| Compound | System | Functional | Remark | Result |
|---|---|---|---|---|
| amorphous HfO2 with 6.7 OH per nm² | reaction [C2H5O]* + Hf(NEtMe)4 → NEtMe* + [C2H5O]Hf(NEtMe)3 (Hf(NEtMe)4 = tetrakis(ethylmethylamido)hafnium) at a full inhibitor layer of ethanol (bound by EtOH + OH* → C2H5O* + H2O; 5.9 per nm²), 1.19 nm² cell | optB88-vdW//r2SCAN+rVV10 | not checked against measurements; from a constrained structure, not a true saddle; one patch of a glass that a learned potential made | ETS relative to the separated reactants 1.69 eV |
| clean TiN(100) | tris(acetylacetonato)rhodium adsorbed, 1.78 nm² cell, gas at 10 Pa | transition-state theory on optB88-vdW//r2SCAN+rVV10 | not checked against measurements; crowded by its periodic images; the adsorbed molecule has a nearly broken bond | common logarithm of the fraction of sites occupied by the intact molecule at equilibrium at 250 °C, disregarding reactions 0.0 |